Computed values

## LiGaGe [P6₃mc, #186]
derived from the RPA on formation and cohesion (on PBEsol's orbitals) results
RPA formation energy per Li atom: -0.91 eV

## LiRhTl₂ [Fm3̄m, #225]
derived from the RPA on formation and cohesion (on PBEsol's orbitals) results
RPA formation energy per Li atom: -0.56 eV

## LiCu₅Si₂ [Pmm2, #25]
derived from the RPA on formation and cohesion (on PBEsol's orbitals) results
RPA formation energy per Li atom: -0.89 eV

## Li₃In₂ [R3̄m, #166]
derived from the RPA on formation and cohesion (on PBEsol's orbitals) results
RPA formation energy per Li atom: -0.53 eV